DFT results

When bulk tetragonal (P42/nmc) Hf0.5Zr0.5O2 (ordered alloy, clamped to the polar phase's lattice in its (100) plane, pseudocubic indices, fourfold axis in the plane along the polar phase's long axis) is calculated with PBEsol on r2SCAN+rVV10 geometries (remark: not checked against measurements), the energy relative to the polar phase at that lattice is 60 meV per formula unit.
We ran RPBE on r2SCAN+rVV10 geometries on bulk monoclinic (P21/c) ZrO2 (clamped to the polar phase's lattice in its (001) plane, twofold axis a along the polar phase's long axis) (remark: not checked against measurements) and found that its energy relative to the polar phase at that lattice is -71 meV per formula unit.